Simulation summary

We ran MACE-MPA-0+D3(BJ) (machine-learned potential) on HfTiAs₂Br₂ (space group Pm) and found that its shear modulus (Hill average) is 18.34 GPa, its Young's modulus (Hill average) is 45.87 GPa and its Poisson's ratio (Hill average) is 0.250.
We ran SCAN on a (112̄0)-oriented rhombohedral Al₄C₃ surface (space group R3̄m) (8.3 Å thick film) and found that its electron affinity is 3.77 eV.
We ran GGA-PBE on a Ge_Al center (site 1 of 2) in ScInAl₂O₆ (space group R3) (1/8 substitution) and found that its computed widest gap near the Fermi level is 2.933 eV and its computed gap between filled and empty levels is 0.000 eV.
We ran vdW-DF-cx on a Sn_Nb center in SbNbS₄ (space group P6̄m2) (1/4 substitution) and found that its density of states within about 0.4 eV of the Fermi level is 0.534 states/eV per atom.